According to r2SCAN+rVV10, trigonal Cl6 Pu1 Zn1 in P$\bar{3}$1m has an effective density of valence states at 300 K of 1.5e+20 per cm³, a distance to the next valence band of its spin of 0.25 eV and a distance to the valence top of the other spin of 0.39 eV.
According to r2SCAN+rVV10, CsKNpS3 in C2/c has an effective density of valence states at 300 K of 2.4e+20 per cm³, a distance to the next valence band of its spin of 0.00 eV and a distance to the valence top of the other spin of 0.69 eV.
At the r2SCAN level, LuPuO4 in P4/mmm shows an effective density of valence states at 300 K of 1.8e+19 per cm³, a distance to the next valence band of its spin of 0.21 eV and a distance to the valence top of the other spin of 0.05 eV.
According to r2SCAN+rVV10, triclinic C$_{18}$H$_{20}$CuN$_4$O$_6$ in P$\bar{1}$ has an effective density of valence states at 300 K of 3.2e+20 per cm³, a distance to the next valence band of its spin of 0.53 eV and a distance to the valence top of the other spin of 0.56 eV.